First-principles data

Ti6CoSe2 in P-62m, (10-10) surface, 5.9 Å film
functional: HSE06
workfunction: 3.8 eV

LaRhGeO in P4/nmm
functional: MACE-MPA-0 (machine-learned potential)
ΔHf: -2.0 eV/atom

neodymium tritelluride (NdTe3) in Cmcm, 2D form, 1 layer
functional: LDA+U
net magnetic moment μ: 0.7 Bohr magnetons per atom

Ti3CoS6 in R-3, (11-20) surface, 8.6 Å film
functional: PBEsol
D(E) averaged from about 0.2 eV below to about 0.2 eV above EF: 0.449 states/eV per atom
spin polarization P close to the Fermi level: -5.10 %
maximum local spin moment: 0.912 μ_B